crystal  symmetry  case  theory  remark  result
ordered BaZr<sub>0.5</sub>Ti<sub>0.5</sub>O<sub>3</sub>  Pmm2  biaxially strained by -0.75% in the (001) plane  PBEsol  doubtful: it includes the strain energy of another functional's geometry  strain energy per atom -3.169 meV/atom
Li<sub>2</sub>ZrN<sub>2</sub>  P-3m1  under uniaxial strain of -1.5% in the [11-20] direction  PET-OMat-S+D3(BJ) (machine-learned potential)  -  strain energy per atom 2.498 meV/atom; uniaxial stress σ (positive in tension) -5.460 GPa